DFT results

crystal  symmetry  case  method  remark  result
MgIr2In  Fm-3m, cubic  -  MACE-MPA-0 (machine-learned potential)  -  volume per atom 16 Å³ per atom
Ba2Sr2SiGe  P-4m2, tetragonal  -  PBEsol+D3(BJ)  doubtful: it includes the strain energy of another functional's geometry  mixing energy relative to BaSrSi and BaSrGe in the F-43m structure 0.081 meV/atom
Sc2Rh4Pt2B  I4/mmm, tetragonal  -  GGA-PBEsol  -  lowest zone-centre optic mode frequency (negative when imaginary) 95.17 cm⁻¹
Cu3SbTe4 (010)  Pmn2_1, orthorhombic  d_slab = 14.6 Å  DFT-LDA  doubtful: it includes the strain energy of another functional's geometry  γ_surf 0.4 J/m2
BaScB2O6  R-3, rhombohedral  neutral Ba-site vacancy, supercell size: 40 atoms  HSE  -  DOS within ~0.4 eV of E_F 0.379 states/eV per atom
NbRhCu4  F-43m, cubic  substitutional Fe on the Rh site, site fraction 1/4  vdW-DF2  doubtful: it includes the strain energy of another functional's geometry  energy of substitution 1.3 eV
CdSnS2  P4/mmm  neutral Cd interstitial, 32-atom cell  GGA-PBEsol  -  DOS within ~0.4 eV of E_F 0.196 states/eV per atom
NbNi2Sn  -  film, in (110) orientation,, approx. thickness 11 Å, Pb instead of the outermost Sn  GGA-PBEsol  -  mean nearest-neighbour distance 2.569 angstrom; separation of the outermost nuclei along the surface normal 9.754 angstrom; minimum distance d_min from a substitution site to any atom in the rest of the slab 2.869 angstrom
Sc2TiO5  Cmcm  (001) surface, 20.0 Å film  BLYP  -  E_vac − E_CBM 3.9 eV
YAuGa6  P4/mmm  -  HSE  -  DOS within ~0.4 eV of E_F 0.212 states/eV per atom
TiCo6Al5  Cmmm, orthorhombic  neutral antisite Co on the Al sublattice (site 1 of 3), supercell size: 36 atoms  r2SCAN+rVV10  -  DOS within ~0.4 eV of E_F 0.393 states/eV per atom; spin polarisation of the electronic states near the Fermi level 37.73 %; total spin magnetic moment of the cell 10.02 Bohr magnetons; maximum spin magnetic moment on a single atom 2.197 Bohr magnetons
Ru4Rh5 (110)  I4/mmm, tetragonal  d_slab = 11.3 Å  HSE  -  DOS within ~0.2 eV of E_F 0.845 states/eV per atom